Simulation summary

MnCo2Zn (Fm-3m) / HSE06 (remark: doubtful) / mean atomic volume 13.6 Å³/atom